First-principles data

r2SCAN run on Bi15Ba8PO48 in P312, no. 149 finished: magnetic moment = 0.0 μB per atom
r2SCAN run on VTi2C2 in R-3m, no. 166 (remark: the magnetic order is undecided) finished: magnetic moment = 0.1 μB per atom
r2SCAN run on VMg2BiO6 in Cmcm, no. 63 finished: magnetic moment = 0.0 μB per atom
r2SCAN run on Zr2NiS4 in Cm, no. 8 finished: magnetic moment = 0.0 μB per atom
r2SCAN run on Rh3Sr2Ge5 in Ibam, no. 72 finished: magnetic moment = 0.0 μB per atom
r2SCAN run on Cu6CaGe2 in P4/mmm, no. 123 finished: magnetic moment = 0.0 μB per atom
PBE0 run on Sr3CaO4 in Pm-3m finished: magnetic moment = 0.0 μB per atom
r2SCAN run on Zr2CN in R-3m, no. 166 finished: magnetic moment = 0.0 μB per atom